When the etch step (*O)3Si(OH) + HF(g) + HF(g) → (*O)2SiF(OH) + *OH + HF(g) (HF breaking the Si-O back bond, with a second HF as the proton's relay) on α-quartz SiO2 (10-10) slab, vicinal silanol coverage 7.6 nm⁻² (1.31 nm² supercell) is calculated with r²SCAN+rVV10, the change in outward dipole moment per cell after the reaction step and removal of any gaseous product, relative to the surface before the step is 0.08 e Å.
We ran r²SCAN+rVV10 on the etch step (*Ge)2(*GeH)Ge(OH) + H2O(g) + H2O(g) → (*Ge)(*GeH)Ge(OH)2 + *GeH + H2O(g) (H2O breaking the Ge-Ge back bond, with a second H2O as the proton's relay) on Ge(100)-(2×1), with one H on each dimer atom (1.28 nm² cell) and found that its Δμz per cell (TS − initial surface, z pointing out of the surface) is 0.19 e Å and its change in outward dipole moment per cell after the reaction step and removal of any gaseous product, relative to the surface before the step is -0.07 e Å.
We ran r²SCAN+rVV10 on the etch step (*Si)2(*SiH)SiH + F2(g) → (*Si)2SiHF + *SiHF (F2 breaking the Si-Si dimer bond; doped with As; As in place of a subsurface Si, two bonds from the site) on Si(100)-(2×1), with one H on each dimer atom (1.18 nm² cell) (remark: a state is metallic, and so sensitive to the k-mesh; for very heavy doping, and the dopant's effect is uncertain by about 0.1 eV) and found that its change in outward dipole moment per cell after the reaction step and removal of any gaseous product, relative to the surface before the step is -0.22 e Å.
When the etch step (*Ge)(*GeH)(*Si)Si(OH) + HCl(g) → (*Ge)(*Si)SiCl(OH) + *GeH2 (HCl breaking the Si-Ge dimer bond) on Si0.5Ge0.5(100) fully covered by OH–Si–Ge–H dimers, with the adsorbates on alternating sides of the row (target Si bound before the step to O at 1.66 Å, another Si at 2.36 Å and two Ge neighbours at 2.40 and 2.46 Å, 2.46 Å bond severed, in-plane cell area 1.22 nm²) is calculated with r²SCAN+rVV10 (remark: one random arrangement of the alloy), the change in outward dipole moment per cell after the reaction step and removal of any gaseous product, relative to the surface before the step is -0.08 e Å.
We ran r²SCAN+rVV10 on the etch step *Sn + *OH + HBr(g) → *Sn-Br + H2O(g) (HBr turning OH into H2O; once the site has reacted with 1 HBr) on clean (110) face of SnO2 in the tetragonal rutile structure (1.29 nm² supercell) (remark: sensitive to the slab's thickness) and found that its change in outward dipole moment per cell after the reaction step and removal of any gaseous product, relative to the surface before the step is -0.27 e Å.
When the etch step (*N)3SiF + Cl(g) → (*N)2SiClF + *N• (Cl• breaking the Si-N back bond, from the Si side) on amorphous Si3N4 with 4.3 F and 4.3 NH per nm² (at a site with one Si that starts bonded to F at 1.58, N at 1.73, N at 1.77 and N at 1.80 Å, whose 1.80 Å bond breaks, 1.16 nm² cell) is calculated with r²SCAN+rVV10 (remark: its edge-sharing tetrahedra may be unusually reactive; one patch of a glass that a learned potential made; one site of one small amorphous model; the surface is metastable, as it has a lower form), the change in the slab's outward dipole per simulation cell from the unreacted surface to the products before desorption is -0.10 e Å.